Y3C2 in R-3m, rhombohedral ((11-20) plane strained biaxially by -0.8%) was studied in PBEsol, where its DOS within ~0.2 eV of EF equals 0.387 states/eV per atom, its strain energy equals 1.079 meV atom⁻¹ and its average in-plane normal stress (+ tensile, − compressive) equals -1.030 GPa.
Within rVV10, C10H5ClF2P2OS in P-1, triclinic is found to have a calculated electronic band gap of 1.92 eV.
Within SG4, UCs2O4 in Cmmm, orthorhombic (+3% strain along the [100] axis, no transverse cell relaxation) is found to have a strain energy of 2.114 meV atom⁻¹ and a σ (uniaxial, tension positive) of 1.032 GPa.
PH4Br in P4/nmm, tetragonal was studied in DD-RSH-CAM, where its calculated minimum direct energy gap equals 6.522 eV.
Within MACE-MPA-0 (machine-learned potential), Sc6S in P-31m, trigonal is found to have an average volume per atom of 23.8 Å^3/atom.
Within LDA, RhSrRbF6 in F-43m, cubic is found to have a calculated electronic band gap of 2.06 eV.
PtCs2F5 in P4/mmm, tetragonal was studied in r2SCAN, where its DOS within ~0.2 eV of EF equals 0.061 states/eV per atom.
FeLuNSe in P4/mmm, tetragonal was studied in PBEsol+DMFT (remark: not the ground state), where its largest paramagnetic-state d-shell local moment at long times equals 3.708 μB and its largest instantaneous d-electron local moment equals 3.752 μB.
Within HSE06, Pd6CoFe in P4/mmm, tetragonal (at a pressure of 7.5 GPa) is found to have a calculated electronic band gap of 0.00 eV.
Within HSE06, Ga3Al5Fe6 in Pm, monoclinic (remark: doubtful: it includes the strain energy of another functional's geometry) is found to have a ΔEf of -0.04 eV atom⁻¹.
Within HSE06, Ca2Si3O8 in C2/m, monoclinic is found to have a calculated electronic band gap of 6.31 eV.
Within M11-L, MnTiSb in P4/nmm, tetragonal (+3.38% shear, axes [001] and [100]) is found to have a calculated electronic band gap of 0.00 eV.